Calculated properties

At the PET-OMat-S (machine-learned potential) level, Ni2PtTiGe2 (space group No. 99) shows a shear modulus (Hill average) of 49.10 GPa, a Young's modulus (Hill average) of 133.8 GPa, an elastic constant C11 of 200.7 GPa, an elastic constant C12 of 127.0 GPa, an elastic constant C13 of 138.8 GPa and an elastic constant C33 of 262.6 GPa. At the PBEsol level, NbLaO4 (space group No. 141) shows a shear modulus (Hill average) of 34.99 GPa, a Young's modulus (Hill average) of 95.43 GPa, an elastic constant C11 of 200.4 GPa, an elastic constant C12 of 50.79 GPa and an elastic constant C13 of 76.45 GPa.